Relaxed structures from a DFT study of Mo substituting for Ni at the coincidence interface of NiAl(110) with Ru(0001)

They can include metastable forms and reference structures, such as a clean host or a free molecule. Learned potentials proposed many of the starting structures, and made any amorphous part.

A slab (Al56MoNi55Ru60, net moment 0.9 μB), relaxed in r2SCAN with the first 31 atoms held:
172
Lattice="0 8.0993 0 -11.4542 -4.0497 0 0 0 33.82" pbc="T T F"
Ru -9.828 -2.691 12.832
Ru -7.493 -1.33 12.831
Ru -9.79 0.003 12.825
Ru -7.493 1.337 12.831
Ru -2.93 1.274 12.824
Ru -9.828 2.698 12.832
Ru -0.677 2.729 12.812
Ru -5.188 2.769 12.822
Ru -7.566 4.053 12.847
Ru -5.188 5.337 12.822
Ru -0.677 5.376 12.812
Ru -2.93 6.832 12.824
Ru -5.289 0.003 12.898
Ru -0.582 0.003 12.871
Ru -2.924 4.053 12.949
Al -11.429 -2.158 15.034
Al -8.602 -2.04 15.035
Al -5.777 -1.868 15.041
Al -5.777 1.874 15.041
Al -8.602 2.047 15.035
Al -11.429 2.165 15.034
Al -2.874 2.255 15.046
Al -2.874 5.851 15.046
Ni -7.287 0.003 15.085
Ni -4.118 0.003 15.106
Ni -1.669 0.003 15.1
Ni -9.928 4.053 15.083
Ni -4.55 4.053 15.07
Ni -1.196 4.053 15.053
Ni -7.091 4.053 15.24
Ni -10.062 0.003 15.262
Ru -8.252 -2.699 6.513
Ru -5.961 -1.35 6.513
Ru -10.545 -1.343 6.512
Ru -8.248 0.006 6.511
Ru -3.679 0.006 6.515
Ru -10.544 1.35 6.513
Ru -5.961 1.357 6.514
Ru -1.383 1.356 6.516
Ru -8.252 2.706 6.512
Ru -3.672 2.697 6.515
Ru -10.537 4.055 6.505
Ru -5.963 4.056 6.519
Ru -1.384 4.055 6.509
Ru -3.672 5.409 6.515
Ru -1.383 6.751 6.515
Ru -9.795 -2.693 8.586
Ru -7.506 -1.347 8.592
Ru -9.793 0.003 8.575
Ru -5.219 0.003 8.579
Ru -0.631 0.003 8.587
Ru -7.506 1.354 8.593
Ru -2.922 1.353 8.586
Ru -9.795 2.699 8.586
Ru -5.214 2.706 8.592
Ru -0.631 2.7 8.581
Ru -7.505 4.052 8.574
Ru -2.928 4.053 8.588
Ru -5.214 5.4 8.594
Ru -0.631 5.406 8.581
Ru -2.923 6.752 8.584
Ru -8.268 -2.701 10.733
Ru -10.56 -1.337 10.742
Ru -5.967 -1.349 10.73
Ru -8.264 0.003 10.733
Ru -3.708 0.003 10.7
Ru -10.56 1.343 10.741
Ru -1.39 1.345 10.745
Ru -5.967 1.355 10.729
Ru -8.268 2.707 10.734
Ru -3.672 2.702 10.743
Ru -10.546 4.053 10.699
Ru -5.995 4.053 10.741
Ru -1.402 4.053 10.68
Ru -3.672 5.404 10.742
Ru -1.39 6.76 10.745
Ni -10.042 -2.045 17.095
Ni -7.16 -2.002 17.095
Al -8.6 0.003 17.135
Al -5.716 0.003 17.072
Al -0.039 0.003 17.057
Ni -7.16 2.009 17.096
Ni -4.301 2.037 17.067
Ni -1.449 2.039 17.063
Ni -10.041 2.052 17.095
Al -8.589 4.053 17.12
Al -2.875 4.053 17.074
Ni -4.3 6.069 17.067
Ni -1.45 6.067 17.064
Al -2.879 0.004 17.157
Al -5.721 4.053 17.17
Al -0.026 4.053 17.158
Al -8.597 -2.021 19.129
Al -5.728 -2.019 19.129
Ni -10.036 0.004 19.139
Ni -7.151 0.004 19.113
Ni -4.311 0.004 19.13
Ni -1.442 0.004 19.125
Al -8.598 2.028 19.129
Al -5.728 2.026 19.129
Al -2.876 2.03 19.123
Al -0.022 2.025 19.124
Ni -10.045 4.053 19.102
Ni -7.163 4.053 19.145
Ni -4.289 4.053 19.14
Ni -1.463 4.054 19.136
Al -2.876 6.077 19.124
Al -0.021 6.082 19.124
Ni -10.035 -2.018 21.142
Al -8.588 0.004 21.15
Al -0.017 0.004 21.148
Ni -10.035 2.025 21.144
Al -8.606 4.054 21.145
Ni -7.158 -2.027 21.156
Al -5.739 0.004 21.158
Al -2.873 0.004 21.155
Ni -7.157 2.034 21.158
Ni -4.303 2.025 21.162
Ni -1.454 2.029 21.159
Al -5.725 4.053 21.168
Al -2.882 4.053 21.173
Al -0.017 4.053 21.15
Ni -4.304 6.082 21.163
Ni -1.454 6.077 21.158
Al -8.6 -2.019 23.156
Al -5.731 -2.021 23.192
Ni -10.026 0.004 23.175
Ni -7.156 0.004 23.209
Ni -4.306 0.004 23.181
Ni -1.454 0.004 23.208
Al -8.6 2.027 23.157
Al -5.731 2.029 23.193
Al -2.88 2.028 23.194
Al -0.011 2.027 23.158
Ni -10.039 4.054 23.171
Ni -7.168 4.053 23.182
Ni -4.304 4.054 23.24
Ni -1.445 4.054 23.185
Al -2.88 6.079 23.194
Al -0.011 6.08 23.158
Ni -10.032 -2.02 25.164
Ni -7.196 -2.029 25.176
Al -11.442 0.004 25.171
Al -8.6 0.004 25.203
Al -5.739 0.004 25.237
Al -2.872 0.004 25.236
Al -0.011 0.005 25.203
Ni -10.033 2.028 25.165
Ni -7.196 2.037 25.177
Ni -4.306 2.027 25.233
Ni -1.415 2.037 25.179
Al -8.623 4.054 25.169
Al -5.75 4.054 25.227
Al -2.861 4.054 25.23
Ni -4.306 6.081 25.234
Ni -1.414 6.071 25.178
Ni -10.029 0.004 27.113
Ni -10.036 4.054 27.111
Ni -7.27 4.055 27.096
Ni -4.308 4.054 27.141
Ni -1.339 4.054 27.098
Ni -7.214 0.006 27.156
Ni -1.398 0.003 27.156
Al -11.434 -2.029 27.311
Al -8.631 -2.012 27.31
Al -11.434 2.038 27.312
Al -8.631 2.022 27.311
Al -5.822 2.103 27.334
Al -2.789 2.102 27.337
Al -5.823 6.007 27.336
Al -2.789 6.005 27.334
Mo -4.306 0.005 27.417
